DFT results

crystal  space group  case  functional  result
Ruddlesden–Popper NaLaTiO4  -  (100) slab, 3.7 Å slab  HSE06  CBM depth below vacuum 1.43 eV
Zr2Ta3Ir  P6_3/mmc  (10-10) slab, 9.5 Å slab  PBEsol  electronic density of states near the Fermi level (within about 0.2 eV) 1.160 states/eV per atom
InPbClI2  Cmcm  two-dimensional (2D) nanosheet, layer count 1  r2SCAN+rVV10  directionally averaged hole effective mass (harmonic mean) 0.679 m₀
V6CoRh  Pm-3  -  r²SCAN  atomic volume 12.9 Å³/atom